crystal, symmetry, case, theory, remark, result
solid NiO, Fm-3m, etch reaction NiO(s) + 2 Htfac(g) → Ni(tfac)2(g) + H2O(g) (tfac = trifluoroacetylacetonate), RPBE//r2SCAN+rVV10, only r2SCAN+rVV10 has a lab check's verdict; another spin state is close in energy, overall reaction energy per removed atom -0.72 eV
gas-phase reaction of Al(CH3)2Cl with (CH3)3CNH2 to form Al((CH3)3CNH)(CH3)Cl by proton transfer and CH4 elimination, -, -, ωB97X-D3(BJ), -, reaction entropy change ΔS at 298 K and a pressure of 1 bar -44.9 J/(mol K); ΣZPE(products) − ΣZPE(reactants) -0.2 kJ/mol
CaF2, Fm-3m, "Na on Ca's site next to Na on Ca's site, in its lowest form at each charge", r2SCAN meta-GGA, the spin is unsure; one charge would lose its carrier to a band; not checked against measurements, donor level (+1/0) above E_v -0.25 eV; pressure coefficient of ε(+1/0) − E_V -11 meV/GPa; linear pressure coefficient of E_CBM − ε(+1/0) 78 meV/GPa
methyl-terminated OSG (SiCOH) with Me/Si = 1.0 (Si22C22O33H66 cell), -, "reaction Si-O + CH3OH → Si-OCH3 + H-O of one molecule with one Si-O bond, one bond chosen for a low TS, 1.64 Å long, coordination 3 O + 1 C at the attacked Si and 2 Si at the leaving O, angle at that O 127°", PBE0-D3(BJ) on r2SCAN+rVV10 geometries, not checked against measurements; the glass is a bond-switching model, relative energy ΔE of the reactant complex (free gas + empty glass = 0) -0.54 eV
α-cristobalite SiO2(101) surface with 4.9 single silanol groups per nm², -, "band of the bend of OH bonded to Hf and Si (mixed with the Si-O stretch of OH bonded to Si; bend of OH bonded to Si; 2 modes per cell) at the reacting site before the step Hf-O-H* + Ti(OMe)4 → Hf-O-Ti(OMe)3* + MeOH (earlier: HfCl4 binds at O-H and loses Cl as HCl, then H2O replaces the grafted group's Cl with OH, releasing HCl (three times)), 1.6 nm² supercell", rev-vdW-DF2, such values missed their lab check in r2SCAN+rVV10, harmonic band position averaged over modes with intensities as weights 981 1/cm
"Me-amd loss from adsorbed Al(Me-amd)Cl2, giving AlCl2* + Me-amd*, on Al/Ru-terminated RuAl(110)", -, "Me-amd: N,N'-dimethylacetamidinate", r2SCAN+rVV10//rev-vdW-DF2, this method puts whole depositions too far uphill; the slab's lower magnetic state isn't used, Δ_rE for separately adsorbed species 0.25 eV
reaction Cu(hfac)(cod)* → Cu(cyclo[CCH2CH2CHCHCH2CH2CH])(hfac)* + H* on Al-terminated θ-CuAl2(001) precovered with 1.6 hfac per nm², -, "1.83 nm² cell, cod: 1,5-cyclooctadiene, hfac: hexafluoroacetylacetonate", optB88-vdW//rev-vdW-DF2, "the same calculation in rev-vdW-DF2 missed its lab check on clean surfaces' barriers; the barrier may be far too high, as the path may not begin at the reactant's lowest pose; the surface itself rearranges; the layer rearranges into a higher form than its reference, and a lower one may exist; it binds differently on the clean surface", "TS energy shift, covered minus clean surface, gas-referenced 0.50 eV"
B diffusion along the coincidence interface of Ru(0001) with Ta-terminated WC-type TaN(0001), -, "16:13 surface unit cells, twist angle 13.9°, in-plane strain in TaN of 2.2% and 2.2%", RPBE, the same calculation in r2SCAN missed its lab check; an idealized interface, "energy difference between substitutional B and the most stable state of B there 1.02 eV; relative energy of interstitial B, referenced to the most stable B state there 0.00 eV"
4H-SiC, -, "(B_Si–C_i) defect complex, lowest-energy configuration for each charge state", r2SCAN meta-GGA, not checked against measurements, "relaxation volume for q = -1, E_F at the VBM 2.2 Å3; relaxation volume in charge state -1 with the Fermi level at the conduction band minimum 1.8 Å3; biaxial strain coefficient of the formation energy ((001) plane, tensile strain positive) in charge state -1, Fermi energy at the valence-band maximum 20 meV/%; lowest slope of formation energy vs. tensile strain among defect orientations, uniaxial stress along [100], charge -1, Fermi level at the valence band maximum -57 meV/%; upper limit over orientations of the formation energy vs. tensile strain slope, uniaxial stress along [100], charge -1, Fermi energy at the valence band edge 139 meV/%"
a (110) superlattice of rock-salt MgO and ZnO, -, "2 and 1 cation planes in turn, stress-free, space group Immm, pseudocubic axes a ≤ b, single domain at 0 K and fixed strain", DFT-LDA, "not checked against measurements; r2SCAN+rVV10 misses the rise in permittivity seen in real (Be,Mg)O films", minimum eigenvalue of the total (electronic + ionic) dielectric tensor 12.2; middle eigenvalue of ε_static 12.7; maximum static dielectric eigenvalue ε_max 13.7
"monoclinic Hf0.5Zr0.5O2, space group P21/c, with Y on 6.25% and Ta on 6.25% of cation sites", -, "Hf14Zr14Y2Ta2O64 SQS supercell, one configuration, matched to the polar phase's (001) plane at +2% biaxial strain, own lowest-energy orientation", DFT (PBEsol), not checked against measurements, energy above the polar Pca2_1 film -81.1 meV per formula unit
wurtzite AlN, P63mc, "Ca on Al's site next to a vacancy of N, charge -1, spin 1/2, about C1 symmetry, nucleus: Al with 3 N at 1.88 to 1.92 Å, with the most spin", HSE06 hybrid DFT, -, ²⁷Al quadrupolar coupling constant 4.38 MHz; quadrupolar asymmetry parameter η_Q 0.22; Voronoi atomic spin population ρ 0.268 electrons; s-orbital spin population in the atom's PAW sphere 0.041 electrons; p-orbital spin population in the atom's PAW sphere 0.065 electrons; atomic d spin population ρ_d (PAW sphere) 0.006 electrons
F on O's site in amorphous In-Ga-Zn oxide (In:Ga:Zn = 2:1:1), -, "at an O site originally bonded to Ga at 1.86 Å, Ga at 1.90 Å, In at 2.05 Å", HISS, a learned potential made the glass; not checked against measurements; one site in one model; includes a lasting rearrangement of the glass, "Fermi level, counted upwards from the conduction band minimum, at which the ion takes two electrons and parts into a neutral O vacancy and a distant ion (charge +1) 0.23 eV"
gas-phase ion-pair formation e⁻ + Co(SiH3)(CO)4 → Co(SiH3)(CO)3⁻ (rearranged) + CO⁺ + e⁻, -, -, ωB97M-V//ωB97X-D3(BJ), not checked against measurements; the double hybrid and the other functionals disagree, reaction threshold energy from thermochemistry at 0 K 13.54 eV
GaP, F-43m, "Zn on Ga's site at the P core of the Lomer edge dislocation, Burgers vector 1/2⟨110⟩, line along ⟨110⟩, glide plane (001), core structure: 5/7 ring, one defect per 15.4 Å of line", r2SCAN meta-GGA, "this method missed its lab check in Si; includes the potential of a charged line, which depends on the cell; the crystal between the cell's cores is strongly sheared", binding energy to the dislocation (positive = attractive) at a Fermi level 0.34 eV above the VBM 0.77 eV; binding energy to the dislocation (positive = attractive) at a Fermi level 1.14 eV above the VBM 0.77 eV
"free-standing ZrO2 slab (parent phase: monoclinic P21/c, orientation: (-111), cation layers: 6)", -, "2 H2O adsorbed on each face and 2 Al for Zr with 1 V_O, all per 44 Å² cell, dopants in the first cation plane at a face", LDA on r2SCAN+rVV10 geometries, not checked against measurements; includes a lasting rearrangement of the host; sensitive to the arrangement of H, "Δ(E_vac,near − E_vac,far) on doping (faces near to and far from the dopants) -0.71 eV"